Simulation summary

| formula | system | functional | remark | result |
|---|---|---|---|---|
| N-vacancy defect near the interface between Si3N4 and GaN(1-100) | 5.2 Å into the amorphous Si3N4 from interface 2, at a site bonded to 3 Si | HISS | one site in one model; a metastable level in HSE06; the same calculation in HSE06 missed its lab check | ε(+1/0) − E_VBM, GaN 3.94 eV |
| near-interface V_Al in a pseudomorphic Al0.25Ga0.75N/GaN(0001) heterostructure | 4.2 Å into the Al0.25Ga0.75N from interface 1, the Ga face, (0001), of GaN against Al0.25Ga0.75N, at a site bonded to 4 N | HISS | one site in one model; a metastable level in HSE06; the defect moves or rebonds away from this site; a broken-symmetry spin state; the same calculation in HSE06 missed its lab check | ε(+2/+1) − E_VBM, GaN 0.45 eV |